Calculated properties

We ran r²SCAN on orthorhombic Ni3Ag (space group Pmm2, No. 25) and found that its net spin moment is 0.50 μB/atom. We ran r²SCAN on hexagonal vanadium monocarbide (VC) (space group P-6m2, No. 187) and found that its net spin moment is 0.41 μB/atom. We ran PBEsol+SOC on B2 CoFe (space group Pm-3m) (+0.8% uniaxial strain along [001]) and found that its net spin moment is 2.24 μB/atom. When unstrained CoFe (Pm-3m) is measured, the saturation moment per atom is 2.5 μB (0 K). When Fe2Sb3 (space group R-3c) (+0.75% biaxial strain in the (0001) plane) is calculated with HSE06, the net spin moment is 1.06 μB/atom.